{"formula": "CC(CF₃)O(ads) → CF₃CO(ads) + C(ads) on Rh(100)", "xc": "harmonic transition-state theory on optB88-vdW//rev-vdW-DF2", "remark": "the same calculation in rev-vdW-DF2 missed its lab check on barriers", "log10 of the forward rate constant in s⁻¹ (200 °C)": 4.9, "log10 of the forward rate constant in s⁻¹ (300 °C)": 6.3, "log10 of the forward rate constant in s⁻¹ (400 °C)": 7.3, "log10 of the backward rate constant in s⁻¹ (300 °C, per site at unit coverages)": -3.5}
{"formula": "gas-phase reaction W(CO)5(PH3) → W(CO)5 + PH3", "xc": "a collision-limit estimate on r2SCAN-D4//PBE0-D3(BJ)", "remark": "not checked against measurements", "log10 of an upper bound on the high-pressure rate constant in s⁻¹ (200 °C)": 0.1, "log10 of an upper bound on the high-pressure rate constant in s⁻¹ (300 °C)": 3.2, "log10 of an upper bound on the high-pressure rate constant in s⁻¹ (400 °C)": 5.3}
{"formula": "cubic yttrium oxide", "case": "silicon–vacancy defect pair (SiY–VO), charge 0, spin 1/2, on the Y site with 6 O at a mean 2.28 Å, about C1 symmetry, nucleus: Y with 5 O at 2.21 to 2.32 Å, 3.22 Å from the atom with the most spin", "xc": "HSE06", "remark": "this charge is never the stable one", "net spin on the atom (in its Voronoi cell) [electrons]": 0.070, "net p spin on the atom (in its PAW sphere) [electrons]": 0.008, "net d spin on the atom (in its PAW sphere) [electrons]": 0.033, "net f spin on the atom (in its PAW sphere) [electrons]": 0.003}
{"formula": "HCOOH(ad) → COOH(ad) + H(ad) on Cp/Ir(111) (Cp precoverage 1.9 × 10¹⁴ cm⁻²)", "case": "supercell area of 1.61 nm²", "xc": "RPBE//rev-vdW-DF2", "remark": "the layer has a lower arrangement that the search missed", "reverse activation barrier from the separately adsorbed products [eV]": 1.08}
{"formula": "the reaction Al(CH3)3* → Al(CH3)2* + CH3* on Al/Rh-terminated RhAl(110) precovered with 3.0 CH2CHCH2 per nm²", "case": "1.01 nm² cell", "xc": "r2SCAN+rVV10//rev-vdW-DF2", "remark": "the same calculation in rev-vdW-DF2 missed its lab check on clean surfaces' barriers; the barrier may be too high, as the path starts above the reactants' lowest state; the saddle has no imaginary mode on a rigid slab; the layer rearranges into a higher form than its reference, and a lower one may exist", "activation barrier from the adsorbed reactant [eV]": 0.92, "reverse activation barrier from the separately adsorbed products [eV]": 1.35, "energy of the transition state relative to the gas-phase reactant [eV]": -0.53}
{"formula": "the aqueous conversion of [Bi(C6H6O7)(H2O)5]⁺ (distorted dodecahedral, singlet, ligand bound by 1 alcohol OH and 2 carboxyl O, protonated at carboxyl O and coordinated alcohol O) to [Bi(C6H6O7)(H2O)3]⁺ (pentagonal pyramidal, singlet, ligand bound by 1 alcohol OH and 2 carboxyl O, protonated at carboxyl O and coordinated alcohol O)", "case": "balanced by liquid water; ligand, in any protonation state: citrate", "xc": "PBE0-D3(BJ)/SMD//B3LYP-D4 with no outer waters", "remark": "not checked against measurements", "standard Gibbs energy change at 25 °C [kJ/mol]": -0.7}
{"formula": "amorphous In₃GaZn₂O₈ capped with amorphous HfO₂", "case": "Zn atom (bonded to 3 O at 1.85 to 1.94 Å; 2.1 Å from the defect's centre; 1.5 Å into the amorphous In3GaZn2O8 from the interface) at an O vacancy (charge +2; 0.5 Å into the amorphous In3GaZn2O8 from the interface) in a stack", "xc": "r2SCAN ΔSCF on HSE06 geometries", "remark": "atoms' shifts narrowly missed their lab check; one small model of the interface; includes a wider rearrangement of the stack", "core-level Zn 2p binding-energy shift (relative to the mean line inside the amorphous In3GaZn2O8 without the defect) [eV]": 1.20}
{"formula": "wurtzite ZnO(101̄0) face after fluorination to 11.9 F atoms per nm²", "case": "W atom (in F6W; bonded to 6 F, and to O of the surface) of reacted WF6 (split into F5W (on O and Zn) and F (on Zn)), 0.75 nm⁻² coverage", "xc": "HSE06 ΔSCF on r2SCAN+rVV10 geometries", "remark": "its lab check passed, but had no case like this; the surface is metastable, as it has a lower form; its calibration, in a metal, may not carry over; other products may be lower; less sure, as electrons probably drifted into a level that the hole pulls down; functionals disagree widely; less sure for a transition metal in a compound", "core-level W 4f7/2 binding energy (from the vacuum level of the adsorbate-free surface, calibrated to one measured line) [eV]": 44.59}
{"formula": "wurtzite aluminum nitride", "sg": "P6₃mc", "case": "tungsten substitutional on aluminum (WAl), charge -1, spin 2, about Cs symmetry, nucleus: N with 3 Al at 1.83 to 1.86 Å and 1 W at 2.16 Å, 2.16 Å from the atom with the most spin, mean of 2 alike", "xc": "HSE06", "remark": "sensitive to the k-mesh", "principal ¹⁴N hyperfine value (smallest in size) [MHz]": 2.11, "principal ¹⁴N hyperfine value (middle in size) [MHz]": 3.08, "principal ¹⁴N hyperfine value (largest in size) [MHz]": 3.78, "core-polarization part of the isotropic ¹⁴N hyperfine coupling [MHz]": -1.03}
{"formula": "Al vacancy close to the Al₀.₂₅Ga₀.₇₅N(0001)/Al₂O₃ interface", "case": "Al₀.₂₅Ga₀.₇₅N side of interface 2, the N-face (0001̄) of Al₀.₂₅Ga₀.₇₅N facing Al₂O₃, 4.1 Å in, 4 N neighbours", "xc": "TASK", "remark": "one site in one model; the same calculation in HSE06 missed its lab check", "transition level above valence band of Al0.25Ga0.75N (0/-1) [eV]": 0.96, "transition level above valence band of Al0.25Ga0.75N (-1/-2) [eV]": 1.47, "transition level above valence band of Al0.25Ga0.75N (-2/-3) [eV]": 1.93}
{"formula": "a-Ga-Zn-O (cation ratio Ga:Zn = 1:5)", "case": "O atom (of a hydroxyl; neighbours Ga at 1.89 Å (which has 4 O), Zn at 1.96 Å (4 O); H at 0.988 Å; 0.99 Å from the defect) at interstitial H (charge +1; as a hydroxyl; nearest metals Ga at 2.3 Å, Zn at 2.6 Å, Ga at 2.7 Å, Zn at 2.9 Å and Zn at 3.1 Å), broadened by 1 eV, energy scale aligned to the experimental peak of ZnO", "xc": "r2SCAN with half a core hole", "remark": "not checked against measurements; a learned potential made the glass", "peak cross-section of the O K-edge absorption (1st of 2 peaks) [Mb]": 1.73, "peak cross-section of the O K-edge absorption (2nd of 2 peaks) [Mb]": 0.46}
{"formula": "the reaction Mo(C6H6)2(NH3)* → Mo(C6H6)2* + NH3* on Mo/N-terminated β-Mo2N(001)", "xc": "RPBE//rev-vdW-DF2", "remark": "an adsorbate's ring lies on the surface, and has nearly left its metal; no saddle, as the path falls straight to the products; the top lies below the separated reactants or products", "energy of the proposed path's top above the adsorbed reactant [eV]": 0.87}